orthorhombic InTaO₄ [Pnc2], neutral O self-interstitial, 24-atom cell, from the pure elements
functional: hybrid DFT (HSE06)
remark: doubtful: it includes the strain energy of another functional's geometry
formation energy E_f: 2.21 eV

tetragonal Sr₂Au₄InGa₃ [P4̄m2], neutral Au vacancy (site 3 of 3), 30-atom cell, from the pure elements
functional: DFT-PBEsol
formation energy E_f: 1.41 eV

(101̄0) rhombohedral BaRh₂In surface [R3̄m], 8.0 Å film
functional: HISS
electron work function: 3.28 eV

InGa3P2Sb2 [P-4m2], Ge substituting for Ga (next to 4 Sb), 1 in 12
functional: optB88-vdW
energy of substitution: 0.83 eV

trigonal Mg₂HgZnS₄ [P3m1], Tl-for-Hg substitution, 1 in 4
functional: DFT (LDA)
remark: doubtful: the moment doesn't fit the electron count, so bands are partly filled on this k-mesh
net μ_spin per cell: 0.553 μ_B
largest atomic spin magnetic moment: 0.089 μ_B

monoclinic CdMg₅Te₆ [Cm]
functional: DFT (r2SCAN)
average distance from Mg to its 4 nearest neighbors: 2.798 Å

orthorhombic RuSbP [Pmn2₁]
functional: DFT (LDA)
remark: doubtful: it includes the strain energy of another functional's geometry
formation energy per atom: -0.43 eV atom⁻¹

monoclinic ZnPSeS₂ [C2/m], freestanding sheet, 2 layers
functional: HISS+SOC
VBM depth below vacuum: 6.86 eV

monoclinic NiAuSn₄ [P2₁/c]
functional: DFT-PBEsol
lowest zone-center optical phonon frequency (negative if imaginary): 30.78 cm^-1

monoclinic CaLa₂Se₄ [P2/m], neutral Se vacancy (5-fold site), 28-atom cell
functional: DFT (r2SCAN)
remark: doubtful: the moment doesn't fit the electron count, so bands are partly filled on this k-mesh
theoretical widest band gap in the vicinity of the Fermi level: 0.870 eV
theoretical gap between the highest occupied and lowest unoccupied levels: 0.000 eV

ScRu2CoGa4 [R-3m], Ir substituting for Co, 1 in 4
functional: hybrid DFT (HSE06)
energy of substitution: -1.10 eV

(100) orthorhombic HgP₂ surface [Pna2₁], 19.6 Å film
functional: r2SCAN+D3(BJ)+SOC
remark: doubtful: it includes the strain energy of another functional's geometry
surface energy σ: 0.54 J/m²